Computed values

r2SCAN gives a Si dangling bond back-bonded to three O atoms near the interface of SiO2 on the polar (0001) and (000-1) faces of 4H-SiC (4.6 Å into the amorphous SiO2 from interface 1, the Si face, (0001), of 4H-SiC against SiO2, total charge +1, reaction: Si-H → bare Si + H on a nearby anion) (remark: one path at one site in one model; the products have a lower arrangement; the same calculation in HSE06 missed its lab check) an energy of the final state relative to the neutral passivated site alone and a hole at the valence edge of 4H-SiC of 2.34 eV.